First-principles data

compound  symmetry  case  theory  remark  E_f [eV/atom]  observed
SnSiC₂  Pmm2  -  rev-vdW-DF2  -  0.8  -
Mg₃Hg₂S₅  I-4m2  -  DFT (r2SCAN)  -  -1.1  -
NaAgZn₂F₆  P4/mmm  -  PET-MAD-S 1.6 (machine-learned potential)  -  -2.4  -
Cu₂CdSiS₄  Ama2  -  SCAN+rVV10  doubtful: it includes the strain energy of another functional's geometry  -0.5  -
SrY2S3  P-3m1  P3m1 order with 17% unlike pairs  MACE-MPA-0 (machine-learned potential)  -  -2.0  -
K₅AuCl₄  C2/m  -  hybrid DFT (HSE06)  -  -1.7  -
CsLaS2  P63/mmc  -  DFT (r2SCAN)  -  -2.2  -
BaSc₂FeO₆  R-3  -  hybrid DFT (HSE06)  -  -2.6  -
Ag₂Cd₃Sn  C2/m  -  optB88-vdW  -  0.0  -
LaZnSbS  R-3m  -  DFT (r2SCAN)  -  -1.3  -
palmierite-type Ba₃Nb₂O₈  -  -  MS2  -  -3.0  -
In₄Sb₃Se  Pmm2  -  PET-OMat-S (machine-learned potential)  -  -0.1  -
In₄Sn₄SbAs₃  P-43m  -  r2SCAN+rVV10  doubtful: it includes the strain energy of another functional's geometry  0.2  -
Y₂InAlN₄  C2/m  -  DFT (PBEsol)  -  -1.1  -
AuH4WNTe4  I-4  -  DFT-LDA  doubtful: it includes the strain energy of another functional's geometry  -0.2  -
KBaHgBi  F-43m  -  PET-MAD-S 1.6 (machine-learned potential)  -  -0.8  -
TiCoSi  F-43m  -  DFT-LDA  -  -0.7  -
Li2SnTe3  Cm  Cm order  DFT (PBEsol)  -  -0.5  -
NbO  P4/nmm  -  hybrid DFT (HSE06)  doubtful: it includes the strain energy of another functional's geometry  -1.8  NbO (Pm-3m): formation enthalpy = -419.7 kJ/mol (298 K)
Ba₂Pb₄TiO₈  I4/mmm  -  MACE-MPA-0 (machine-learned potential)  -  -1.9  -
RbRhS₂  R-3m  -  DFT (PBEsol)  -  -0.8  -
CdMg7S6Se2  P3m1  -  DFT-LDA  doubtful: it includes the strain energy of another functional's geometry  -1.4  -
K₂CdGeSe₄  I-4  -  hybrid DFT (HSE06)  -  -0.9  -
CuCd2InSe4  Cm  -  rSCAN  doubtful: it includes the strain energy of another functional's geometry  -0.6  -
CaGeS₂O₈  R-3m  -  DFT (r2SCAN)  -  -1.8  -
MoCo3B2  P6/mmm  -  RPA@PBEsol  doubtful: it includes the strain energy of another functional's geometry  -0.1  -
Sr₂ZrRuO₆  I4/m  -  DFT (PBEsol)  -  -2.6  -
Hf₃S₄Te₂  P3m1  -  HSE06+D3(BJ)  doubtful: it includes the strain energy of another functional's geometry  -1.5  -
Ag₂YAsO₄  P2/m  -  DFT (PBEsol)  -  -1.3  -
Sr₂HfTiSe₆  P4mm  -  optPBE-vdW  -  -1.4  -
NbSbO₅  P4/nmm  -  DFT (r2SCAN)  -  -2.1  -
ScInAl₂N₄  Cmmm  -  MACE-MPA-0 (machine-learned potential)  -  -0.8  -